Simulation summary

| compound | symmetry | method | volume [Å³ per atom] |
|---|---|---|---|
| potassium vanadium chloride KVCl₆ | F-43m | hybrid DFT (HSE06) | 30.4 |
| hafnium zirconium oxide HfZrO | P3m1 | BEEF-vdW | 15.9 |
| Tl₂HgSiSe₄ | I-42m | MACE-MPA-0 (machine-learned potential) | 29.5 |
| titanium iron hydride TiFeH | Pmma | SOGGA11 | 9.9 |